First-principles data

gaseous SiMe(NEt2) (name: (diethylamido)(methyl)silicon) was studied in binary-encounter-Bethe (BEB) theory on G0W0 levels//ωB97X-D3(BJ) (remark: not checked against measurements), where its electron energy at the peak of the ionization cross section equals 69 eV.

Within binary-encounter-Bethe (BEB) theory on G0W0 levels//ωB97X-D3(BJ), gaseous AlCl2(OEt) (name: dichloro(ethoxo)aluminium) (remark: not checked against measurements) is found to have an electron energy at the peak of the ionization cross section of 73 eV.